DFT results

N12 gives Sr2AuP (R3m) a single-crystal elastic constant C33 of 49.98 GPa, a single-crystal elastic constant C44 of 15.23 GPa, a polycrystalline Poisson's ratio ν (Hill average) of 0.280, a polycrystalline longitudinal sound velocity of 3.142 km/s, a shear sound speed (polycrystalline) of 1.736 km/s and a Debye temperature (elastic) of 183.5 K.
DFT-PBEsol predicts that TiAu4 (I4/m) (-1% biaxial strain parallel to (001)) has an atomic volume of 16.5 Å3/atom.
SCAN+rVV10 predicts that Ti7Cr6 (R-3m) has a calculated band gap Eg of 0.00 eV.
TM gives MgTiGa2 (P4/mmm) an E_f of -0.40 eV/atom.
DFT (r2SCAN) predicts that SrHgAs (P-6m2) (keeping the SrAuAs lattice) has a calculated band gap Eg of 0.00 eV.
rVV10 predicts that Lu2Br5 (P21/m) (remark: doubtful: the average over energy may be far from the value at the Fermi level itself, and can even change the other way) has a density of states N(E) averaged over approximately EF ± 0.4 eV of 0.367 states/eV per atom.
DFT-PBEsol gives Ca2ScAgTe4 (P2/m) an atomic volume of 28.2 Å3/atom.
PET-MAD-S 1.6 (machine-learned potential) gives In2Sb2Se3Te3 (Imm2) a lowest zone-centre optic mode frequency (negative when imaginary) of -55.11 cm⁻¹.